Simulation summary

[EAM (force field)] CuCoTi2 (space group P4/mmm): elastic stiffness c44 = 87.71 GPa
[DFT (PBE)] CuGaW2O8 (space group P2): E_f = -1.86 eV per atom
[DFT (PBEsol)] LiNbO3-type zinc metastannate: reciprocal of the direction-averaged inverse hole effective mass = 2.207 m_e
[DFT (PBE)] ZrNb2TaN4 (space group Cm): E_f = -1.07 eV per atom
[DFT-LDA] Sn6Cu2Ag3Co (space group P-3m1): density of states N(E) averaged over approximately EF ± 0.4 eV = 0.437 states/eV per atom
[DFT (PBEsol)] SrTiO3 (space group P4mm) (remark: doubtful): effective mass of electrons = 0.55 m_e; vs observed: SrTiO3 (Pm-3m): electron mass = 1.3 m_e (density-of-states, degenerate n-type, Schottky barrier tunnelling)
[DFT (PBEsol)] LiNbO3-type manganese(II) titanate: cell length a = 5.103 Å, c-axis lattice parameter = 13.83 Å, crystal density = 4.819 g/cm³, mean distance to the closest neighbouring atom = 1.913 Å; vs observed: a = 5.205, c = 13.699 Å (II, 298 K), density = 4.68 g/cm³ (LiNbO3 structure (MnTiO3-II))
[HSE03] TiHfSe4 (space group P2_1/m): calculated minimum direct band gap = 0.945 eV